Simulation summary

Compound & Space group & System & Method & Remark & Result \\
\hline
reaction Ir(C2H4)2(acac)* → Ir(C2H4)2* + acac* on Ir(111) precovered with 5.0 C2H5 per nm² & - & 1.61 nm² cell, acac: acetylacetonate & rev-vdW-DF2 & the barrier may be too high, as the path starts above the reactants' lowest state; DFT didn't follow the whole path & r(Ir···O) of the scissile bond in the transition structure 2.23 angstrom; ν‡ (magnitude of the imaginary frequency, fixed slab) 82 1/cm; net atomic Bader charges summed over the adsorbate in the transition state -0.07 e; ΔZPE‡ (forward) -0.02 eV \\
an extra Cl atom in amorphous Ru37Ta37N26 & - & mean over cells, most stable site half filled in equilibrium with ideal Cl2 gas & PBEsol on rescaled r2SCAN geometries & not checked against measurements; a most stable site has a host atom moved to another place, and a lower one may have been missed; a site's energy may be too low, if the glass itself settled; a learned potential made the glass & lg(p$_{gas}$/bar) at 25 °C -3.7; lg(p$_{gas}$/bar) at 100 °C -1.1; lg(p$_{gas}$/bar) at 400 °C 3.3 \\
amorphous Zn2SiO4 & - & reaction Si-O + HCl → Si-Cl + H-O of one molecule with one Si-O bond, mean over 3 typical bonds & PBE0-D3(BJ) on r2SCAN+rVV10 geometries & the same calculation in r2SCAN+rVV10 missed its lab check on reaction energies; a learned potential made the glass; the search is unsure in glasses with a metal; many such bonds gave no path; at some sites the attacked bond doesn't fully break; at some sites it includes a lasting rearrangement of the glass & ΔE$_{rxn}$ (vs. free molecule + empty glass, negative = favourable) 1.56 eV \\
six-coordinate site of α-AlF$_3$(01$\bar{1}$2) & - & reaction Al(Me2amd)2* + F* + H(Me2amd)(g) → Al(Me2amd)3* + HF(g) (Me2amd = N,N'-dimethylacetamidinate) at a top Al atom (originally bonded to 6 F), in-plane supercell area: 1.92 nm2 & r2SCAN+rVV10 & not checked against measurements; a state may be metastable & ligand uptake energy (negative = exothermic) 1.49 eV \\
gallium zinc oxide (amorphous, 1 Ga per 1 Zn) & - & Zn atom (neighbours O at 1.94, 1.98, 2.13 and 2.14 Å; nearest metal Zn at 2.65 Å; 5.09 Å from the defect) at an O vacancy holding one H (charge 0; as H on metal; the missing O was bonded to 2 Ga and 1 Zn; nearest metals Ga at 1.9 Å, Ga at 2.0 Å, Zn at 3.4 Å, Ga at 3.7 Å and Ga at 3.7 Å) & LAK on r2SCAN geometries & not checked against measurements; a learned potential made the glass; the isotropic part lacks core polarization; this form is never the stable one in HSE06 & zinc-67 isotropic hyperfine constant 97.0 MHz; smallest-magnitude principal value of the ⁶⁷Zn hyperfine tensor 89.0 MHz; ⁶⁷Zn hyperfine coupling A$_{yy}$ (intermediate-magnitude principal value) 91.0 MHz; largest-magnitude principal component of the zinc-67 hyperfine interaction 111 MHz \\
F diffusion along the Σ11 (332)[1-10] symmetric tilt grain boundary in bcc W & - & - & PBEsol & the same calculation in r2SCAN missed its lab check & solute segregation energy from the preferred site in bulk tungsten (negative for binding) -2.88 eV \\
clean Mo(110) & - & C atom (bonded to H and 2 C, and to 2 Mo of the surface; one of 2 alike) of intact adsorbed RuCp2, 0.89 nm⁻² coverage & r2SCAN ΔSCF on r2SCAN+rVV10 geometries & not checked against measurements; partly dissociated, with a bond stretched by over 18% & E$_B$(C 1s) + Φ(adsorbate-free surface) − E$_B$(C 1s, C bonded to H, 2 C and Ru in RuCp2 gas) -1.34 eV; initial-state part of the C 1s shift (relative to C bonded to H, 2 C and Ru in gaseous RuCp2, after adding the adsorbate-free surface's work function) 1.33 eV; final-state (screening) part of the C 1s shift (relative to C bonded to H, 2 C and Ru in gaseous RuCp2, after adding the adsorbate-free surface's work function) -2.67 eV \\
amorphous Ga$_2$O$_3$ & - & O atom (neighbours Ga at 1.87 Å (which has 4 O), Ga at 1.91 Å (4 O), Ga at 1.92 Å (3 O); 3.22 Å from the defect) at an O vacancy (charge 0; the missing O was bonded to 3 Ga; nearest metals Ga at 1.4 Å, Ga at 1.7 Å, Ga at 2.5 Å, Ga at 3.3 Å and Ga at 3.4 Å) & LAK with a full core hole on r2SCAN geometries & such values missed their lab check; a learned potential made the glass & E$_{onset}$(with defect) − E$_{onset}$(without defect) for the same atom's O K-edge absorption -0.57 eV; O K-edge XANES centroid shift (same atom, with defect minus without) 0.02 eV \\
amorphous InGaZnO4 (cooled at 3 K/ps) & - & O atom (bonded to 2 In and 1 Ga; 3.28 Å from the defect) at an O vacancy with one H 2.9 Å away (charge -1; as H on metal; the missing O was bonded to 3 In; the metals nearest to the vacant site are In at 1.9 Å, In at 1.9 Å, In at 2.0 Å, Zn at 2.9 Å and Ga at 3.5 Å) & r2SCAN & such values missed their lab check; a learned potential made the glass; metals trap two of the electrons, and in HSE06 such forms are almost never as stable as charge +1; includes a lasting rearrangement of the glass & C_Q(¹⁷O) 5.28 MHz; asymmetry η$_Q$ of the quadrupole coupling tensor 0.56 \\
dissociation of adsorbed CH$_3$CH into CH$_3$C* and H* on Al-terminated NiAl(100) & - & - & r2SCAN+rVV10//rev-vdW-DF2 & not checked against measurements & ΔE$_{rxn}$ (species adsorbed separately) 0.06 eV \\
MgZnO2 & Pmc21 & Co on Zn's site, an ordered alloy, with the pure elements as reservoirs & HSE06 & a hybrid suits this metal reservoir poorly; not checked against measurements & ΔH$_f$ (E$_F$ = E$_{VBM}$ + E$_g$/2) 0.03 eV; equilibrium charge state for a mid-gap Fermi level 0.00 e; ΔE$_f$(q = +1) with the Fermi energy at the VBM -1.54 eV; ΔE$_f$(q = 0) with the Fermi energy at the VBM 0.03 eV \\
reaction TiI4* + Si* → TiI3* + SiI* on Si/Ti-terminated C54-TiSi2(131) (axes a < b < c) & - & - & harmonic transition-state theory on r2SCAN+rVV10//rev-vdW-DF2 & the same calculation in rev-vdW-DF2 missed its lab check on barriers; a lower path, on which other bonds change too, may exist & log10 of the forward rate coefficient in s⁻¹ per surface site at 200 °C, for unit coverages of the reactants -4.7; log10 of the forward rate coefficient in s⁻¹ per surface site at 300 °C, for unit coverages of the reactants -1.7; log10 of the forward rate coefficient in s⁻¹ per surface site at 400 °C, for unit coverages of the reactants 0.4; 300 °C reverse rate constant per site at unit coverages, log10(k/s⁻¹) -2.7 \\
4H-SiC & P63mc & Tc on Si's site, 4H polytype, charge 0, spin 1/2, on the quasi-cubic site of Si, about C1 symmetry, nucleus: Tc with 4 C at 1.97 to 2.04 Å, part of the defect and with the most spin & PBEsol on HSE06 geometries & - & Voronoi spin population of the atom 0.731 electrons \\
unsupported 6-cation-layer (111) slab cleaved from ferroelectric o-HfO$_2$ (Pca21) & - & Si-doped in the outermost cation plane of the negative polar face, 1 Hf replaced per 1×2 cell of 90 Å², 2 H⁺ per cell added to that face and 2 OH⁻ to the positive face, polar axis c & r2SCAN on r2SCAN+rVV10 geometries & not checked against measurements; sensitive to the arrangement of H & Δ[E$_{vac}$(+P face) − E$_{vac}$(−P face)] on doping -0.30 eV \\
(10$\bar{1}$0) face of AlN whose topmost Al atoms each carry one NH$_2$ and whose topmost N atoms each carry one H & - & band of the rock of CH3 bonded to N (the 2nd highest in wavenumber of 3 such; 3 modes per cell) at the reacting site after the step N-H* + Hf(NMe2)4 → N-Hf(NMe2)3* + HNMe2, slab model with a cell area of 0.9 nm² & PBEsol & not checked against measurements; the product may have lower forms; rough, from few k-points & integrated IR absorption intensity per cell, summed over both in-plane polarisations 82 km/mol \\
layered hexagonal (held flat) ZnO with Ca on 8.33% of the cation sites & - & clamped to the wurtzite phase's (0001) plane at +1% biaxial strain, one quasi-random Zn44Ca4O48 cell & r2SCAN+rVV10 & - & V/N$_{cation}$ 22.55 Å^3; c/a ratio 1.444; mean in-plane stress (tensile positive) -14.2 GPa \\